Sr-celsian (Al2SrSi2O8) [C2/c], n-type conduction
functional: HSE06 + SOC
S at carrier concentration 1e+18 cm⁻³ and T = 300 K: -395 μV/K
S at carrier concentration 1e+19 cm⁻³ and T = 300 K: -205 μV/K
S at carrier concentration 1e+20 cm⁻³ and T = 300 K: -63 μV/K

ScSb3S6 [P21/m], n-type conduction
functional: r2SCAN + SOC
remark: The undoped crystal's own electrons and holes change the coefficient by 10 μV/K or more up to 10¹⁸ per cm³ at 900 K, and the second set's often at heavier doping and lower temperature too. Those values hang on the gap, and on giving electrons and holes the same relaxation time. r2SCAN usually makes a gap too narrow. HSE06 gives these bands a gap of 1.38 eV
S at carrier concentration 1e+18 cm⁻³ and T = 300 K: -504 μV/K
S at carrier concentration 1e+19 cm⁻³ and T = 300 K: -307 μV/K
S at carrier concentration 1e+20 cm⁻³ and T = 300 K: -122 μV/K
S at carrier concentration 1e+21 cm⁻³ and T = 300 K: -19 μV/K

Ba5Sb2O2 [P4/mmm], p-type transport
functional: HSE06 + SOC
S at carrier concentration 1e+18 cm⁻³ and T = 300 K: 325 μV/K
S at carrier concentration 1e+19 cm⁻³ and T = 300 K: 154 μV/K
S at carrier concentration 1e+20 cm⁻³ and T = 300 K: 68 μV/K

Cr2BiAgO8 [I-4], n-type conduction
functional: HSE06 + SOC
S at carrier concentration 1e+18 cm⁻³ and T = 300 K: -645 μV/K
S at carrier concentration 1e+19 cm⁻³ and T = 300 K: -448 μV/K
S at carrier concentration 1e+20 cm⁻³ and T = 300 K: -258 μV/K
S at carrier concentration 1e+21 cm⁻³ and T = 300 K: -104 μV/K

KH3F4 [R-3c], electrons
functional: r2SCAN + SOC
S at carrier concentration 1e+18 cm⁻³ and T = 300 K: -426 μV/K
S at carrier concentration 1e+19 cm⁻³ and T = 300 K: -233 μV/K
S at carrier concentration 1e+20 cm⁻³ and T = 300 K: -80 μV/K

SmRbSe2 [R-3m], n-type conduction
functional: r2SCAN + SOC
S at carrier concentration 1e+18 cm⁻³ and T = 300 K: -531 μV/K
S at carrier concentration 1e+19 cm⁻³ and T = 300 K: -334 μV/K
S at carrier concentration 1e+20 cm⁻³ and T = 300 K: -153 μV/K
S at carrier concentration 1e+21 cm⁻³ and T = 300 K: -42 μV/K

Ag2SiSe3 [Cmc21], p-type transport
functional: r2SCAN + SOC
remark: The undoped crystal's own electrons and holes change the coefficient by 10 μV/K or more up to 10¹⁸ per cm³ at 900 K, and the second set's often at heavier doping and lower temperature too. Those values hang on the gap, and on giving electrons and holes the same relaxation time. r2SCAN usually makes a gap too narrow. HSE06 gives these bands a gap of 1.47 eV
S at carrier concentration 1e+18 cm⁻³ and T = 300 K: 512 μV/K
S at carrier concentration 1e+19 cm⁻³ and T = 300 K: 315 μV/K
S at carrier concentration 1e+20 cm⁻³ and T = 300 K: 133 μV/K
S at carrier concentration 1e+21 cm⁻³ and T = 300 K: 42 μV/K

NiDy2As2 [P63/mmc], p-type transport
functional: HSE
S at carrier concentration 1e+18 cm⁻³ and T = 300 K: -10 μV/K
S at carrier concentration 1e+19 cm⁻³ and T = 300 K: -10 μV/K
S at carrier concentration 1e+20 cm⁻³ and T = 300 K: -9 μV/K
S at carrier concentration 1e+21 cm⁻³ and T = 300 K: 1 μV/K